Calculated properties

TiCo₄Pt (F4̄3m, #216) by r2SCAN → absorption cross section per particle volume (C_abs/V) for a small sphere immersed in water, 400 to 700 nm 13 μm²/μm³, absorption cross section per particle volume (C_abs/V) for a small sphere immersed in water, 700 to 1350 nm 3.6 μm²/μm³
BaMg₁₃ (Fm3̄c, #226) by r2SCAN → absorption cross section per particle volume (C_abs/V) for a small sphere immersed in water, 400 to 700 nm 9.6 μm²/μm³, absorption cross section per particle volume (C_abs/V) for a small sphere immersed in water, 700 to 1350 nm 2.3 μm²/μm³
BaAg3Ga2 (P6/mmm) by r2SCAN → absorption cross section per particle volume (C_abs/V) for a small sphere immersed in water, 400 to 700 nm 25 μm²/μm³, absorption cross section per particle volume (C_abs/V) for a small sphere immersed in water, 700 to 1350 nm 4.3 μm²/μm³
LaMgCu (P6̄2m, #189) by r2SCAN → absorption cross section per particle volume (C_abs/V) for a small sphere immersed in water, 400 to 700 nm 24 μm²/μm³, absorption cross section per particle volume (C_abs/V) for a small sphere immersed in water, 700 to 1350 nm 4.7 μm²/μm³
Ba₂SrPt₂ (P4/mbm, #127) by r2SCAN → absorption cross section per particle volume (C_abs/V) for a small sphere immersed in water, 400 to 700 nm 16 μm²/μm³, absorption cross section per particle volume (C_abs/V) for a small sphere immersed in water, 700 to 1350 nm 8.5 μm²/μm³
NiSiSb (P2₁/c, #14) by r2SCAN → absorption cross section per particle volume (C_abs/V) for a small sphere immersed in water, 400 to 700 nm 7.3 μm²/μm³, absorption cross section per particle volume (C_abs/V) for a small sphere immersed in water, 700 to 1350 nm 2.0 μm²/μm³
PdAu₆Zn (I4/mmm, #139) by r2SCAN → absorption cross section per particle volume (C_abs/V) for a small sphere immersed in water, 400 to 700 nm 26 μm²/μm³, absorption cross section per particle volume (C_abs/V) for a small sphere immersed in water, 700 to 1350 nm 3.9 μm²/μm³
LaIrGe (I4₁md, #109) by r2SCAN → absorption cross section per particle volume (C_abs/V) for a small sphere immersed in water, 400 to 700 nm 15 μm²/μm³, absorption cross section per particle volume (C_abs/V) for a small sphere immersed in water, 700 to 1350 nm 5.7 μm²/μm³
AgSb5 (Cmmm) by r²SCAN+rVV10 → absorption cross section per particle volume (C_abs/V) for a small sphere immersed in water, 400 to 700 nm 6.6 μm²/μm³, absorption cross section per particle volume (C_abs/V) for a small sphere immersed in water, 700 to 1350 nm 2.0 μm²/μm³
Y₄SiTe₂S (P2/m, #10) by r²SCAN+rVV10 → absorption cross section per particle volume (C_abs/V) for a small sphere immersed in water, 400 to 700 nm 17 μm²/μm³, absorption cross section per particle volume (C_abs/V) for a small sphere immersed in water, 700 to 1350 nm 12 μm²/μm³
Ca3Pd20Si6 (Fm-3m) by r2SCAN → absorption cross section per particle volume (C_abs/V) for a small sphere immersed in water, 400 to 700 nm 21 μm²/μm³, absorption cross section per particle volume (C_abs/V) for a small sphere immersed in water, 700 to 1350 nm 4.9 μm²/μm³
La₂Mn₃Cu₉As₇ (P6̄, #174) by r2SCAN → absorption cross section per particle volume (C_abs/V) for a small sphere immersed in water, 400 to 700 nm 12 μm²/μm³, absorption cross section per particle volume (C_abs/V) for a small sphere immersed in water, 700 to 1350 nm 2.7 μm²/μm³
TaMo (P2₁/m, #11) by r2SCAN → absorption cross section per particle volume (C_abs/V) for a small sphere immersed in water, 400 to 700 nm 11 μm²/μm³, absorption cross section per particle volume (C_abs/V) for a small sphere immersed in water, 700 to 1350 nm 4.1 μm²/μm³
Sr₂Rh₃ZnSb₄ (P4̄m2, #115) by r2SCAN → absorption cross section per particle volume (C_abs/V) for a small sphere immersed in water, 400 to 700 nm 26 μm²/μm³, absorption cross section per particle volume (C_abs/V) for a small sphere immersed in water, 700 to 1350 nm 7.9 μm²/μm³
Sr₂TiRh₄As₃ (P4̄m2, #115) by r2SCAN → absorption cross section per particle volume (C_abs/V) for a small sphere immersed in water, 400 to 700 nm 15 μm²/μm³, absorption cross section per particle volume (C_abs/V) for a small sphere immersed in water, 700 to 1350 nm 6.2 μm²/μm³
ScPd₆Cu (Fm3̄m, #225) by r2SCAN → absorption cross section per particle volume (C_abs/V) for a small sphere immersed in water, 400 to 700 nm 15 μm²/μm³, absorption cross section per particle volume (C_abs/V) for a small sphere immersed in water, 700 to 1350 nm 5.6 μm²/μm³
BaCaZn17 (R3m) by r2SCAN → absorption cross section per particle volume (C_abs/V) for a small sphere immersed in water, 400 to 700 nm 9.2 μm²/μm³, absorption cross section per particle volume (C_abs/V) for a small sphere immersed in water, 700 to 1350 nm 3.4 μm²/μm³
CaAgAu₂Zn₂ (P3̄m1, #164) by r2SCAN → absorption cross section per particle volume (C_abs/V) for a small sphere immersed in water, 400 to 700 nm 27 μm²/μm³, absorption cross section per particle volume (C_abs/V) for a small sphere immersed in water, 700 to 1350 nm 4.4 μm²/μm³
Pd₆Pt₅Sn (Cmmm, #65) by r2SCAN → absorption cross section per particle volume (C_abs/V) for a small sphere immersed in water, 400 to 700 nm 15 μm²/μm³, absorption cross section per particle volume (C_abs/V) for a small sphere immersed in water, 700 to 1350 nm 2.9 μm²/μm³
Hf₂ZnAs (P2₁/m, #11) by r2SCAN → absorption cross section per particle volume (C_abs/V) for a small sphere immersed in water, 400 to 700 nm 13 μm²/μm³, absorption cross section per particle volume (C_abs/V) for a small sphere immersed in water, 700 to 1350 nm 6.1 μm²/μm³
Mg2PdSn2 (C2/m) by r2SCAN → absorption cross section per particle volume (C_abs/V) for a small sphere immersed in water, 400 to 700 nm 14 μm²/μm³, absorption cross section per particle volume (C_abs/V) for a small sphere immersed in water, 700 to 1350 nm 5.6 μm²/μm³
Y₈GaTe₄S₃ (R3̄m, #166) by r²SCAN+rVV10 → absorption cross section per particle volume (C_abs/V) for a small sphere immersed in water, 400 to 700 nm 23 μm²/μm³, absorption cross section per particle volume (C_abs/V) for a small sphere immersed in water, 700 to 1350 nm 10 μm²/μm³
YNi2Al2 (I4/mmm) by r2SCAN → absorption cross section per particle volume (C_abs/V) for a small sphere immersed in water, 400 to 700 nm 23 μm²/μm³, absorption cross section per particle volume (C_abs/V) for a small sphere immersed in water, 700 to 1350 nm 5.2 μm²/μm³
Y₂Pt₆Ge (C2/m, #12) by r2SCAN → absorption cross section per particle volume (C_abs/V) for a small sphere immersed in water, 400 to 700 nm 15 μm²/μm³, absorption cross section per particle volume (C_abs/V) for a small sphere immersed in water, 700 to 1350 nm 4.5 μm²/μm³